When Th₃La₂N₄ [#166] is calculated with DFT (r2SCAN), the total magnetic moment per atom is 0.14 μB/atom.

When GaYBa₂Te₅ [#36] is calculated with r²SCAN+rVV10, the total magnetic moment per atom is 0.00 μB/atom.

When RhErGe [#62] is calculated with DFT (r2SCAN) (remark: 4f moments left out), the total magnetic moment per atom is 0.00 μB/atom.

When InBa₃N [#221] is calculated with r²SCAN+rVV10, the total magnetic moment per atom is 0.00 μB/atom.

We ran r²SCAN+rVV10 on GdSbO2Br2 [P4mm] and found that its total magnetic moment per atom is 0.00 μB/atom.

When Al₉HfTb₂ [#123] is calculated with DFT (r2SCAN) (remark: 4f moments left out), the total magnetic moment per atom is 0.00 μB/atom.

When matlockite-type strontium bromide fluoride is calculated with r²SCAN+rVV10, the total magnetic moment per atom is 0.00 μB/atom.

We ran r²SCAN+rVV10 on tetragonal caesium azide and found that its total magnetic moment per atom is 0.00 μB/atom.

When Au₂ThLa [#38] is calculated with DFT (r2SCAN), the total magnetic moment per atom is 0.00 μB/atom.

When ZnPbLi₂O₄ [#82] is calculated with r²SCAN+rVV10, the total magnetic moment per atom is 0.00 μB/atom.

When Pd6AuBi [Fm-3m] is calculated with r²SCAN+rVV10, the total magnetic moment per atom is 0.00 μB/atom.

We ran r²SCAN+rVV10 on MgN₂H₄ [#122] and found that its total magnetic moment per atom is 0.00 μB/atom.